Simulation summary

Compound, Symmetry, Case, Method, Result
(Ti0.75V0.25)2GeC, P63/mmc, random solid solution, r2SCAN, average titanium–carbon nearest-neighbour (NN) separation 2.12 angstrom; average vanadium–carbon nearest-neighbour (NN) separation 2.05 angstrom
zinc monoxide, -, "Zn-vacancy-assisted migration of Zn-site Be, doubly negative", r2SCAN, migration barrier for 3D diffusion 1.64 eV; peak energy of the highest guest-atom jump 1.64 eV